Relaxed structures from a DFT study of these cases, among others:
- the reaction 1/2 S2(g) → S(surface) on initially bare Nb(110), after adsorbing 1.1 S per nm²
- the reaction S(g) → S(surface) on initially bare Nb(110), after adsorbing 1.1 S per nm²
- the reaction H2S(g) → S(surface) + H2(g) on initially bare Nb(110), after adsorbing 1.1 S per nm²
- the removal of one surface atom as Nb(g) on initially bare Nb(110), after adsorbing 1.1 S per nm²
- the removal of one surface atom as Nb(g) on bare Nb(110)
- the reaction 1/2 S2(g) → S(surface) on initially bare Nb(110), after adsorbing 3.3 S per nm²
- the reaction S(g) → S(surface) on initially bare Nb(110), after adsorbing 3.3 S per nm²
- the reaction H2S(g) → S(surface) + H2(g) on initially bare Nb(110), after adsorbing 3.3 S per nm²

They can include metastable forms and reference structures, such as a clean host or a free molecule. Learned potentials proposed many of the starting structures, and made any amorphous part.

The surface at one coverage (Nb60S), relaxed in r2SCAN+rVV10 with the first 24 atoms held:
61
Lattice="10.925 0 0 -3.9727 8.4274 0 0 0 29" pbc="T T F"
Nb 1.49 0.702 2
Nb 6.952 0.702 2
Nb -0.993 2.107 2
Nb 4.469 2.107 2
Nb 1.986 3.511 2
Nb 7.449 3.511 2
Nb -0.497 4.916 2
Nb 4.966 4.916 2
Nb -2.98 6.321 2
Nb 2.483 6.321 2
Nb 0 7.725 2
Nb 5.463 7.725 2
Nb 0 0 4.329
Nb 5.463 0 4.329
Nb 2.979 1.405 4.329
Nb 8.442 1.405 4.329
Nb 0.497 2.809 4.329
Nb 5.959 2.809 4.329
Nb -1.986 4.214 4.329
Nb 3.476 4.214 4.329
Nb 0.993 5.618 4.329
Nb 6.456 5.618 4.329
Nb -1.49 7.023 4.329
Nb 3.973 7.023 4.329
Nb 6.965 0.706 6.648
Nb 4.473 2.109 6.63
Nb 1.975 3.503 6.648
Nb 4.977 4.925 6.648
Nb 2.479 6.319 6.63
Nb -0.013 7.721 6.649
Nb 1.482 0.699 6.653
Nb 9.935 2.097 6.665
Nb 7.459 3.518 6.66
Nb -0.507 4.91 6.661
Nb -2.984 6.332 6.665
Nb 5.469 7.729 6.653
Nb 3.006 1.416 8.94
Nb 3.944 7.011 8.939
Nb -0.001 0 9.022
Nb 5.462 0 8.954
Nb 8.449 1.415 9.009
Nb 0.481 2.809 9.009
Nb 5.97 2.815 8.977
Nb -1.987 4.214 9.04
Nb 3.475 4.213 8.954
Nb 0.98 5.612 8.977
Nb 6.469 5.619 9.009
Nb -1.499 7.013 9.009
Nb 6.939 0.716 11.187
Nb 4.494 2.118 11.202
Nb 1.981 3.527 11.188
Nb 4.968 4.9 11.188
Nb 2.456 6.307 11.202
Nb 0.01 7.71 11.188
Nb 1.592 0.751 11.254
Nb -0.983 2.083 11.32
Nb 7.464 3.52 11.263
Nb -0.516 4.907 11.264
Nb 7.931 6.345 11.32
Nb 5.357 7.676 11.254
S 10.923 0.001 12.916

The surface at one coverage (Nb60S3), relaxed in r2SCAN+rVV10 with the first 24 atoms held:
63
Lattice="10.925 0 0 -3.9727 8.4274 0 0 0 29" pbc="T T F"
Nb 1.49 0.702 2
Nb 6.952 0.702 2
Nb -0.993 2.107 2
Nb 4.469 2.107 2
Nb 1.986 3.511 2
Nb 7.449 3.511 2
Nb -0.497 4.916 2
Nb 4.966 4.916 2
Nb -2.98 6.321 2
Nb 2.483 6.321 2
Nb 0 7.725 2
Nb 5.463 7.725 2
Nb 0 0 4.329
Nb 5.463 0 4.329
Nb 2.979 1.405 4.329
Nb 8.442 1.405 4.329
Nb 0.497 2.809 4.329
Nb 5.959 2.809 4.329
Nb -1.986 4.214 4.329
Nb 3.476 4.214 4.329
Nb 0.993 5.618 4.329
Nb 6.456 5.618 4.329
Nb -1.49 7.023 4.329
Nb 3.973 7.023 4.329
Nb 1.99 3.502 6.628
Nb -0.004 7.735 6.628
Nb 1.478 0.696 6.652
Nb 6.955 0.708 6.667
Nb 4.48 2.114 6.652
Nb 9.928 2.102 6.667
Nb 7.453 3.514 6.663
Nb -0.508 4.911 6.659
Nb 4.971 4.917 6.667
Nb 2.493 6.326 6.659
Nb 7.94 6.32 6.667
Nb 5.458 7.723 6.663
Nb 2.978 1.405 8.963
Nb 8.441 1.405 9.042
Nb 0.519 2.823 8.955
Nb 6 2.829 8.969
Nb 3.447 4.208 8.955
Nb 8.926 4.207 9.029
Nb 0.992 5.619 8.972
Nb 6.454 5.618 9.041
Nb -1.463 7.029 8.955
Nb 3.983 7.03 9.029
Nb 1.465 8.414 8.954
Nb 6.909 8.408 8.969
Nb 1.39 0.654 11.203
Nb 6.883 0.654 11.249
Nb -0.929 2.155 11.249
Nb 4.563 2.155 11.203
Nb -0.463 4.93 11.193
Nb 4.883 4.897 11.249
Nb -2.901 6.339 11.248
Nb 2.445 6.307 11.193
Nb 1.997 3.483 11.278
Nb -0.015 7.754 11.278
Nb 7.442 3.51 11.43
Nb 5.465 7.726 11.43
S 2.977 1.404 12.868
S 8.44 1.404 12.943
S 6.454 5.618 12.943

The surface at one coverage (Nb60S4), relaxed in r2SCAN+rVV10 with the first 24 atoms held:
64
Lattice="10.925 0 0 -3.9727 8.4274 0 0 0 29" pbc="T T F"
Nb 1.49 0.702 2
Nb 6.952 0.702 2
Nb -0.993 2.107 2
Nb 4.469 2.107 2
Nb 1.986 3.511 2
Nb 7.449 3.511 2
Nb -0.497 4.916 2
Nb 4.966 4.916 2
Nb -2.98 6.321 2
Nb 2.483 6.321 2
Nb 0 7.725 2
Nb 5.463 7.725 2
Nb 0 0 4.329
Nb 5.463 0 4.329
Nb 2.979 1.405 4.329
Nb 8.442 1.405 4.329
Nb 0.497 2.809 4.329
Nb 5.959 2.809 4.329
Nb -1.986 4.214 4.329
Nb 3.476 4.214 4.329
Nb 0.993 5.618 4.329
Nb 6.456 5.618 4.329
Nb -1.49 7.023 4.329
Nb 3.973 7.023 4.329
Nb -0.993 2.107 6.644
Nb 4.469 2.107 6.644
Nb -2.98 6.321 6.644
Nb 2.483 6.321 6.644
Nb 1.494 0.705 6.665
Nb 6.956 0.705 6.665
Nb 1.982 3.51 6.665
Nb 7.445 3.51 6.665
Nb -0.493 4.919 6.665
Nb 4.97 4.919 6.665
Nb -0.004 7.723 6.665
Nb 5.458 7.724 6.665
Nb 0 0.002 9.008
Nb 5.463 0.002 9.008
Nb 3.014 1.421 8.97
Nb 8.476 1.422 8.97
Nb 0.462 2.795 8.97
Nb 5.925 2.795 8.97
Nb -1.986 4.215 9.008
Nb 3.477 4.215 9.008
Nb 1.028 5.635 8.97
Nb 6.49 5.636 8.97
Nb -1.524 7.009 8.97
Nb 3.939 7.009 8.97
Nb 1.556 0.736 11.219
Nb 7.019 0.736 11.219
Nb 1.92 3.482 11.219
Nb 7.383 3.482 11.219
Nb -0.43 4.95 11.219
Nb 5.033 4.95 11.219
Nb -0.066 7.695 11.219
Nb 5.396 7.696 11.219
Nb -0.993 2.109 11.401
Nb 4.47 2.109 11.401
Nb -2.979 6.323 11.401
Nb 2.484 6.323 11.401
S 0 0.002 12.917
S 5.463 0.002 12.917
S -1.986 4.216 12.917
S 3.476 4.215 12.917

The surface at one coverage (Nb60S6), relaxed in r2SCAN+rVV10 with the first 24 atoms held:
66
Lattice="10.925 0 0 -3.9727 8.4274 0 0 0 29" pbc="T T F"
Nb 1.49 0.702 2
Nb 6.952 0.702 2
Nb -0.993 2.107 2
Nb 4.469 2.107 2
Nb 1.986 3.511 2
Nb 7.449 3.511 2
Nb -0.497 4.916 2
Nb 4.966 4.916 2
Nb -2.98 6.321 2
Nb 2.483 6.321 2
Nb 0 7.725 2
Nb 5.463 7.725 2
Nb 0 0 4.329
Nb 5.463 0 4.329
Nb 2.979 1.405 4.329
Nb 8.442 1.405 4.329
Nb 0.497 2.809 4.329
Nb 5.959 2.809 4.329
Nb -1.986 4.214 4.329
Nb 3.476 4.214 4.329
Nb 0.993 5.618 4.329
Nb 6.456 5.618 4.329
Nb -1.49 7.023 4.329
Nb 3.973 7.023 4.329
Nb 1.496 0.691 6.641
Nb 9.922 2.103 6.644
Nb 7.454 3.5 6.641
Nb -0.502 4.928 6.641
Nb -2.97 6.325 6.644
Nb 5.457 7.736 6.641
Nb 6.935 0.694 6.668
Nb 4.476 2.094 6.694
Nb 1.988 3.513 6.683
Nb 4.965 4.915 6.683
Nb 2.476 6.334 6.694
Nb 0.017 7.734 6.668
Nb 0.536 2.827 8.89
Nb 6.417 5.6 8.89
Nb 0 0 8.964
Nb 5.463 0 9.013
Nb 2.972 1.404 9.009
Nb 8.426 1.396 8.981
Nb 5.967 2.813 9.009
Nb -1.987 4.214 8.963
Nb 3.476 4.214 9.026
Nb 0.985 5.614 9.008
Nb -1.474 7.032 8.981
Nb 3.981 7.024 9.009
Nb -0.808 2.195 11.11
Nb 7.761 6.233 11.111
Nb 1.513 0.634 11.315
Nb 7.489 3.447 11.313
Nb -0.537 4.981 11.312
Nb 5.44 7.794 11.315
Nb 6.955 0.702 11.372
Nb 4.483 2.075 11.356
Nb 1.967 3.506 11.376
Nb 4.985 4.922 11.376
Nb 2.469 6.353 11.355
Nb -0.003 7.724 11.372
S 8.702 1.523 12.902
S -1.75 6.906 12.904
S 2.727 1.823 13.059
S 5.801 3.261 13.058
S 1.15 5.169 13.058
S 4.224 6.606 13.059

The surface at one coverage (Nb60S9), relaxed in r2SCAN+rVV10 with the first 24 atoms held:
69
Lattice="10.925 0 0 -3.9727 8.4274 0 0 0 29" pbc="T T F"
Nb 1.49 0.702 2
Nb 6.952 0.702 2
Nb -0.993 2.107 2
Nb 4.469 2.107 2
Nb 1.986 3.511 2
Nb 7.449 3.511 2
Nb -0.497 4.916 2
Nb 4.966 4.916 2
Nb -2.98 6.321 2
Nb 2.483 6.321 2
Nb 0 7.725 2
Nb 5.463 7.725 2
Nb 0 0 4.329
Nb 5.463 0 4.329
Nb 2.979 1.405 4.329
Nb 8.442 1.405 4.329
Nb 0.497 2.809 4.329
Nb 5.959 2.809 4.329
Nb -1.986 4.214 4.329
Nb 3.476 4.214 4.329
Nb 0.993 5.618 4.329
Nb 6.456 5.618 4.329
Nb -1.49 7.023 4.329
Nb 3.973 7.023 4.329
Nb 6.902 0.678 6.575
Nb -0.973 2.117 6.638
Nb 7.452 3.534 6.622
Nb 5.482 7.715 6.623
Nb 1.505 0.719 6.698
Nb 4.449 2.112 6.652
Nb 2.013 3.524 6.664
Nb -0.475 4.918 6.697
Nb 4.969 4.918 6.651
Nb -2.95 6.335 6.694
Nb 2.476 6.299 6.654
Nb -0.009 7.72 6.745
Nb 8.381 1.377 8.777
Nb 5.93 2.814 8.914
Nb 6.528 5.653 8.921
Nb 3.958 6.999 8.916
Nb 1.456 8.411 8.948
Nb 0.06 0.016 8.976
Nb 0.558 2.839 9.031
Nb 3.528 4.237 9.018
Nb -1.938 4.251 8.976
Nb 2.998 1.415 9.096
Nb 1.015 5.626 9.096
Nb -1.484 7.025 9.066
S 9.766 2.022 10.62
Nb 6.903 0.681 11.153
Nb 7.497 3.513 11.196
Nb 5.154 5.004 11.24
Nb 5.495 7.764 11.197
Nb 2.103 3.566 11.407
Nb 0.028 7.737 11.411
Nb 1.448 0.846 11.499
Nb 4.535 2.162 11.46
Nb -0.411 4.792 11.501
Nb -2.931 6.341 11.464
Nb 2.57 6.338 11.462
Nb 9.127 1.737 12.939
S 3.732 4.337 13.027
S 3.266 0.854 13.132
S 6.559 2.253 13.085
S 0.45 2.785 13.088
S 8.671 4.523 13.138
S 0.753 6.188 13.132
S 3.928 7.849 13.086
S 7.027 8.015 13.135

The surface at one coverage (Nb60S9), relaxed in r2SCAN+rVV10 with the first 24 atoms held:
69
Lattice="10.925 0 0 -3.9727 8.4274 0 0 0 29" pbc="T T F"
Nb 1.49 0.702 2
Nb 6.952 0.702 2
Nb -0.993 2.107 2
Nb 4.469 2.107 2
Nb 1.986 3.511 2
Nb 7.449 3.511 2
Nb -0.497 4.916 2
Nb 4.966 4.916 2
Nb -2.98 6.321 2
Nb 2.483 6.321 2
Nb 0 7.725 2
Nb 5.463 7.725 2
Nb 0 0 4.329
Nb 5.463 0 4.329
Nb 2.979 1.405 4.329
Nb 8.442 1.405 4.329
Nb 0.497 2.809 4.329
Nb 5.959 2.809 4.329
Nb -1.986 4.214 4.329
Nb 3.476 4.214 4.329
Nb 0.993 5.618 4.329
Nb 6.456 5.618 4.329
Nb -1.49 7.023 4.329
Nb 3.973 7.023 4.329
Nb 6.902 0.677 6.576
Nb -0.973 2.117 6.637
Nb 7.452 3.532 6.622
Nb 5.483 7.713 6.623
Nb 1.504 0.721 6.697
Nb 4.449 2.113 6.652
Nb 2.011 3.526 6.664
Nb -0.477 4.918 6.697
Nb 4.969 4.919 6.651
Nb -2.951 6.335 6.694
Nb 2.474 6.301 6.655
Nb -0.01 7.721 6.745
Nb 8.38 1.377 8.776
Nb 5.931 2.813 8.914
Nb 6.528 5.654 8.922
Nb 3.955 6.998 8.916
Nb 1.454 8.412 8.948
Nb 0.058 0.016 8.976
Nb 0.557 2.839 9.03
Nb 3.526 4.239 9.017
Nb -1.937 4.251 8.976
Nb 2.998 1.417 9.094
Nb 1.01 5.627 9.097
Nb -1.487 7.027 9.066
S 9.764 2.025 10.618
Nb 6.9 0.681 11.153
Nb 7.498 3.516 11.195
Nb 5.152 5.005 11.239
Nb 5.489 7.764 11.197
Nb 2.101 3.567 11.406
Nb 0.024 7.739 11.411
Nb 1.445 0.848 11.499
Nb 4.536 2.162 11.46
Nb -0.414 4.794 11.501
Nb -2.934 6.345 11.465
Nb 2.565 6.337 11.462
Nb 9.131 1.729 12.939
S 3.73 4.339 13.025
S 3.261 0.858 13.131
S 6.562 2.255 13.084
S 0.447 2.791 13.088
S 8.668 4.531 13.137
S 0.749 6.192 13.133
S 3.921 7.847 13.087
S 7.018 8.025 13.137

The surface at one coverage (Nb60S12), relaxed in r2SCAN+rVV10 with the first 24 atoms held:
72
Lattice="10.925 0 0 -3.9727 8.4274 0 0 0 29" pbc="T T F"
Nb 1.49 0.702 2
Nb 6.952 0.702 2
Nb -0.993 2.107 2
Nb 4.469 2.107 2
Nb 1.986 3.511 2
Nb 7.449 3.511 2
Nb -0.497 4.916 2
Nb 4.966 4.916 2
Nb -2.98 6.321 2
Nb 2.483 6.321 2
Nb 0 7.725 2
Nb 5.463 7.725 2
Nb 0 0 4.329
Nb 5.463 0 4.329
Nb 2.979 1.405 4.329
Nb 8.442 1.405 4.329
Nb 0.497 2.809 4.329
Nb 5.959 2.809 4.329
Nb -1.986 4.214 4.329
Nb 3.476 4.214 4.329
Nb 0.993 5.618 4.329
Nb 6.456 5.618 4.329
Nb -1.49 7.023 4.329
Nb 3.973 7.023 4.329
Nb 1.533 0.65 6.507
Nb 4.525 2.138 6.605
Nb 7.373 3.524 6.587
Nb -2.948 6.328 6.631
Nb 2.531 6.342 6.612
Nb -0.007 7.681 6.604
Nb 5.375 7.703 6.597
Nb -0.943 2.152 6.675
Nb 1.908 3.477 6.668
Nb -0.552 5.031 6.84
Nb 7.034 0.601 6.925
Nb 4.99 4.784 6.929
S 0.881 1.803 8.507
S 4.104 0.74 8.558
S 8.516 2.797 8.563
S 2.122 5.015 8.586
S 6.609 7.016 8.563
Nb 6.208 2.026 9.314
Nb 4.269 6.247 9.336
Nb -2.055 8.051 9.339
Nb 9.579 0.744 9.393
Nb 3.122 2.868 9.383
Nb -0.064 3.86 9.421
Nb 7.63 4.953 9.386
Nb 1.101 7.097 9.391
Nb 5.308 4.005 10.891
Nb 3.325 8.189 10.893
Nb 0.872 1.817 11.04
Nb -1.102 6.004 10.963
Nb 4.088 0.785 11.084
Nb 8.564 2.877 11.056
Nb 2.111 4.998 11.076
Nb 6.573 7.088 11.055
Nb 6.361 1.895 12.502
Nb 3.08 2.888 12.616
Nb 7.545 5.002 12.64
Nb 4.305 6.072 12.62
Nb 1.072 7.126 12.601
Nb -2.204 8.106 12.567
Nb 9.522 0.787 12.652
Nb -0.153 3.956 12.709
S 5.281 3.879 13.52
S 3.221 8.194 13.518
S 0.972 1.815 13.626
S -1.09 6.141 13.592
S 8.603 2.918 13.666
S 2.079 5.006 13.665
S 6.522 7.096 13.659

The surface at one coverage (Nb60S18), relaxed in r2SCAN+rVV10 with the first 24 atoms held:
78
Lattice="10.925 0 0 -3.9727 8.4274 0 0 0 29" pbc="T T F"
Nb 1.49 0.702 2
Nb 6.952 0.702 2
Nb -0.993 2.107 2
Nb 4.469 2.107 2
Nb 1.986 3.511 2
Nb 7.449 3.511 2
Nb -0.497 4.916 2
Nb 4.966 4.916 2
Nb -2.98 6.321 2
Nb 2.483 6.321 2
Nb 0 7.725 2
Nb 5.463 7.725 2
Nb 0 0 4.329
Nb 5.463 0 4.329
Nb 2.979 1.405 4.329
Nb 8.442 1.405 4.329
Nb 0.497 2.809 4.329
Nb 5.959 2.809 4.329
Nb -1.986 4.214 4.329
Nb 3.476 4.214 4.329
Nb 0.993 5.618 4.329
Nb 6.456 5.618 4.329
Nb -1.49 7.023 4.329
Nb 3.973 7.023 4.329
Nb -0.979 2.138 6.63
Nb 1.917 3.487 6.628
Nb 7.483 3.545 6.585
Nb -2.966 6.351 6.63
Nb -0.069 7.701 6.628
Nb 5.497 7.758 6.585
Nb 1.485 0.714 6.672
Nb 6.945 0.681 6.686
Nb -0.501 4.928 6.672
Nb 4.959 4.894 6.686
Nb 4.481 2.095 6.754
Nb 2.495 6.309 6.754
S 5.201 0.104 8.491
S 3.214 4.318 8.491
S 6.435 3.2 8.743
S 4.449 7.414 8.743
Nb 10.898 0.037 8.977
Nb 8.328 1.481 9.026
Nb 8.912 4.251 8.977
Nb 6.342 5.695 9.026
Nb 0.467 2.817 9.074
Nb -1.52 7.03 9.074
Nb 2.999 1.546 9.165
Nb 1.013 5.759 9.165
Nb 4.679 0.003 10.958
Nb 2.692 4.217 10.958
S 4.483 2.436 11.109
S 2.497 6.649 11.109
S 7.199 1.014 11.24
S 5.212 5.228 11.24
Nb 7.015 3.488 11.256
Nb 5.029 7.702 11.256
Nb 1.382 0.391 11.357
Nb 9.696 1.943 11.393
Nb -0.604 4.605 11.357
Nb 7.71 6.157 11.393
S 1.028 2.741 11.675
S -0.958 6.955 11.675
Nb 2.936 1.809 13.006
Nb 0.949 6.022 13.006
Nb 8.251 1.499 13.528
Nb 6.265 5.712 13.528
S 4.715 0.093 13.618
S 2.729 4.307 13.618
S 6.534 3.273 13.783
S 4.548 7.487 13.783
Nb 10.815 0.14 13.859
Nb 8.829 4.354 13.859
Nb 0.399 3.103 13.984
Nb -1.587 7.316 13.984
S 1.834 1.144 15.145
S -0.152 5.357 15.145
S 9.524 2.213 15.446
S 7.538 6.426 15.446

The surface at one coverage (Nb60S18), relaxed in r2SCAN+rVV10 with the first 24 atoms held:
78
Lattice="10.925 0 0 -3.9727 8.4274 0 0 0 29" pbc="T T F"
Nb 1.49 0.702 2
Nb 6.952 0.702 2
Nb -0.993 2.107 2
Nb 4.469 2.107 2
Nb 1.986 3.511 2
Nb 7.449 3.511 2
Nb -0.497 4.916 2
Nb 4.966 4.916 2
Nb -2.98 6.321 2
Nb 2.483 6.321 2
Nb 0 7.725 2
Nb 5.463 7.725 2
Nb 0 0 4.329
Nb 5.463 0 4.329
Nb 2.979 1.405 4.329
Nb 8.442 1.405 4.329
Nb 0.497 2.809 4.329
Nb 5.959 2.809 4.329
Nb -1.986 4.214 4.329
Nb 3.476 4.214 4.329
Nb 0.993 5.618 4.329
Nb 6.456 5.618 4.329
Nb -1.49 7.023 4.329
Nb 3.973 7.023 4.329
Nb 9.977 2.004 6.51
Nb 4.43 2.207 6.536
Nb 7.994 6.206 6.508
Nb 2.434 6.418 6.534
Nb 1.473 0.649 6.741
Nb 2.009 3.58 6.744
Nb -0.51 4.862 6.749
Nb 6.892 0.725 6.768
Nb 7.495 3.485 6.762
Nb 4.91 4.938 6.772
Nb 5.511 7.705 6.762
Nb 0.02 7.788 6.752
S 4.981 1.037 8.612
S -1.502 3.187 8.561
S 2.993 5.257 8.608
S 7.452 7.354 8.558
S 1.785 2.11 8.699
S 6.215 4.214 8.747
S -0.236 6.321 8.718
S 4.199 8.4 8.748
Nb -0.469 1.006 9.334
Nb 8.456 5.229 9.532
Nb 3.97 3.181 9.567
Nb 0.735 4.197 9.635
Nb 1.962 7.381 9.58
Nb -1.265 8.41 9.643
Nb 7.196 2.095 9.671
Nb 5.213 6.318 9.685
Nb -1.493 3.181 11.246
Nb -3.469 7.363 11.237
Nb 4.957 1.072 11.259
Nb 1.742 2.115 11.29
Nb 6.239 4.23 11.321
Nb 2.981 5.271 11.258
Nb -0.286 6.305 11.281
Nb 8.225 0.022 11.364
S -0.462 1.074 11.781
Nb 2.82 0.009 12.892
Nb 4.002 3.182 12.918
Nb 0.807 4.282 12.894
Nb 8.357 5.228 12.909
Nb 1.861 7.321 12.864
Nb 7.075 2.048 12.955
Nb 5.098 6.272 12.961
S 1.837 2.158 13.831
S -1.417 3.208 13.803
S -3.42 7.395 13.791
S 4.916 1.065 13.903
S 6.201 4.211 13.934
S 2.955 5.241 13.9
S -0.251 6.324 13.901
S 3.87 8.274 13.929
Nb 9.915 0.82 14.336
S 10.151 0.921 16.482

A gas (NbS, net moment 3 μB), relaxed in r2SCAN+rVV10:
2
NbS
Nb 0.046 0.028 -1.064
S -0.046 -0.028 1.064
